Q: What does DFT-r2SCAN give for the (001) surface of MgHf2S4 (space group C2/m) (11.0 Å film)?
A: The work function is 4.81 eV.

Task: estimate the WC result for the (010) surface plane of AuAgSn2 (space group P21/m) (6.5 Å film) (remark: doubtful: the k-mesh, or the interpolation on it, may be too coarse).
Answer: work function 4.29 eV

Q: What does BLYP give for the (110) surface plane of CoPTe (space group P21/c) (12.2 Å film)?
A: The work function is 4.12 eV.

Q: What does DFT (LDA) give for the (110) surface plane of Hf5Zn (space group P4/mmm) (4.4 Å film)?
A: The work function is 3.71 eV.

Task: estimate the DFT-PBEsol result for the (10-11) surface plane of La4InGa2 (space group R-3m) (13.4 Å film).
Answer: work function 2.82 eV

Task: estimate the rev-vdW-DF2 result for the (001) surface plane of VMo2 (space group I4/mmm) (4.6 Å film).
Answer: work function 4.20 eV

Q: What does r2SCAN+D3(BJ)-ATM give for the (10-10) surface plane of MgRh3In2 (space group P-3m1) (7.7 Å film) (remark: doubtful: the k-mesh, or the interpolation on it, may be too coarse)?
A: The work function is 4.36 eV.

Q: What does DFT-PBEsol give for the (001) surface plane of BaNiGe (space group Cmce) (7.7 Å film)?
A: The work function is 4.05 eV.

Q: What does DFT-r2SCAN give for the (101) surface plane of V8Sn (space group I4/mmm) (8.6 Å film)?
A: The work function is 3.65 eV.

Q: What does DFT-r2SCAN give for a (10-10) film of Ti2Rh3Cu (about 7 Å thick ({211} on the underlying cubic axes), with Mn for the outermost Cu)?
A: The work function is 3.94 eV.

Q: What does DFT-HSE06 give for the (100) surface plane of YPdAs (space group Pnma) (13.9 Å film)?
A: The work function is 2.59 eV.

Experimentally, TaN (phase not stated) has a work function of 4.3 eV (film, approximate, gate metal).
Task: estimate the r2SCAN+rVV10 result for the (11-20) surface plane of WC-type TaN (4.4 Å film).
Answer: work function 4.36 eV

Q: What does DFT-PBEsol give for a slab model of the (100) surface of MgLaY (about 8 Å thick, with In for the outermost Mg)?
A: The work function is 3.37 eV.

Task: estimate the mBEEF result for the (100) surface plane of Ba2Ca2SbBiS (space group I4mm) (7.8 Å film).
Answer: work function 2.92 eV

Q: What does DFT-r2SCAN give for a slab model of the (11-20) surface of ordered Cs1.5Rb1.5Bi (about 10 Å thick, with K for the outermost Cs)?
A: The work function is 2.57 eV.

Q: What does DFT-r2SCAN give for the (100) surface plane of Pd3Te2 (space group Cmcm) (3.9 Å film)?
A: The work function is 4.65 eV.